Computed values

With r2SCAN, we obtain for Mn2Fe intermetallic in C2/c a field gradient Vzz (Mn) of -1.74 ×10²¹ V/m², a field gradient's asymmetry (Mn) of 0.26, a quadrupole coupling size (Mn) of 13.9 MHz, a highest NQR line (Mn) of 4.10 MHz, a field gradient Vzz (Fe) of 1.81 ×10²¹ V/m² and a field gradient's asymmetry (Fe) of 0.04.